First-principles data

[vdW-DF-cx] Ti6Ir7Al16 [Fm-3m] (remark: doubtful: it includes the strain energy of another functional's geometry): formation energy = -0.73 eV/atom
[HSEsol] CoC6N6H8O2 [C2/m], neutral H vacancy (site 2 of 3), 46-atom cell (remark: doubtful): computed widest gap near the Fermi level = 2.134 eV
[r2SCAN] MgZr2Ti [P4/mmm] (remark: doubtful): mean Fermi velocity = 2.645 10⁵ m/s
[HSE06] MgPdGa [Pnma] (remark: doubtful: it includes the strain energy of another functional's geometry): formation energy = -0.70 eV/atom